* 4H-SiC (P63mc), As on Si's site, 4H polytype, quasi-cubic (k) Si site, charge +1, no free-carrier scattering, 1e20 defects/cm³: HSE06 (partly with r2SCAN force constants) + T-matrix and Boltzmann transport (remark: the same calculation in r2SCAN missed its lab check on dopants that give free carriers; the defect's scattering is probably a little low) in-plane (⊥ c) lattice thermal conductivity at 300 K 254 W/mK, κ<sub>ph</sub>(300 K) along c 223 W/mK
* rhombohedral ZnInGaO<sub>4</sub> (#160), Ca dopant on a Zn site, ordered structure, neutral defects, concentration 1 × 10²⁰ cm⁻³, directionally averaged: r2SCAN + T-matrix and Boltzmann transport (remark: this method missed its lab check; the real, disordered material conducts heat much less well) phonon thermal conductivity at 300 K with the defect's mass mismatch but unchanged force constants 24.1 W/mK, lattice thermal conductivity κ<sub>L</sub> at 300 K including only the force-constant perturbation of the defect 21.6 W/mK
* MgO (Fm-3m), B on Mg's site, charge -1, B relaxed off the site, no free-carrier scattering, 1e20 defects/cm³: PBEsol (partly with r2SCAN force constants) + T-matrix and Boltzmann transport (remark: the same calculation in r2SCAN missed its lab check on dopants that give free carriers; the defect's scattering is probably a little low) phonon thermal conductivity k<sub>ph</sub> at 300 K for a Casimir length of 20 nm 15.3 W/mK, phonon thermal conductivity k<sub>ph</sub> at 300 K for a Casimir length of 100 nm 22.4 W/mK, phonon thermal conductivity k<sub>ph</sub> at 300 K for a Casimir length of 1000 nm 29.2 W/mK
* C (Fd-3m), interstitial Co, charge -1, no free-carrier scattering: PBEsol (partly with r2SCAN force constants) + T-matrix and Boltzmann transport (remark: the same calculation in r2SCAN missed its lab check on dopants that give free carriers; rough, as it's largely extrapolated to long waves; from a small supercell, whose images affect the defect strongly) k<sub>L</sub> (300 K, defect conc. 1e21 cm⁻³) 101 W/mK
* wurtzite GaN (P63mc), Co on Ga's site, charge -1, 3 unpaired electrons, no free-carrier scattering, 1e20 defects/cm³, averaged over directions: HSE06 (partly with r2SCAN force constants) + T-matrix and Boltzmann transport (remark: the same calculation in r2SCAN missed its lab check on dopants that give free carriers; leaves out scattering by the defect's spin or reorientation) phonon thermal conductivity at 300 K with the defect's mass mismatch but unchanged force constants 227 W/mK
* monoclinic HfO2 (P21/c), Nb on Hf's site, charge +1, no free-carrier scattering, 1e20 defects/cm³, axes a < b < c: r2SCAN + T-matrix and Boltzmann transport (remark: this method missed its lab check on dopants that give free carriers; the defect's scattering is probably a little low; the host's anharmonic force constants fit less well than usual) lattice thermal conductivity along the a axis at 300 K 12.6 W/mK, κ<sub>ph</sub> (∥ b, T = 300 K) 14.0 W/mK, lattice thermal conductivity perpendicular to the ab plane at 300 K 10.7 W/mK
* bixbyite In<sub>2</sub>O<sub>3</sub> (#206), Pt dopant on an In site, S<sub>6</sub> site of the In sublattice, net charge +1, 1x10^20 defects per cm^3, ignoring scattering by free electrons and holes: PBEsol (partly with r2SCAN force constants) + T-matrix and Boltzmann transport (remark: the same calculation in r2SCAN missed its lab check on dopants that give free carriers; the defect's scattering is probably a little low) lattice thermal conductivity κ<sub>L</sub> at 300 K including only the force-constant perturbation of the defect 12.1 W/mK
* AlN, Mo dopant on an Al site, direction-averaged, q = +3, n<sub>def</sub> = 1e20 cm⁻³, carrier-phonon scattering not included: HSE06 (partly with r2SCAN force constants) + T-matrix and Boltzmann transport (remark: the same calculation in r2SCAN missed its lab check on dopants that give free carriers; the defect's scattering is probably a little low; from a small supercell, whose images affect the defect strongly) phonon thermal conductivity k<sub>ph</sub> at 300 K for a Casimir length of 20 nm 24.2 W/mK, phonon thermal conductivity k<sub>ph</sub> at 300 K for a Casimir length of 100 nm 43.7 W/mK, phonon thermal conductivity k<sub>ph</sub> at 300 K for a Casimir length of 1000 nm 69.4 W/mK